Simulation summary

r2SCAN meta-GGA run on Sc2TcZn [Fm-3m, No. 225] finished: heat of formation = -0.3 eV per atom
r2SCAN meta-GGA run on Hf4N5 [C2/m, No. 12] finished: heat of formation = -1.9 eV per atom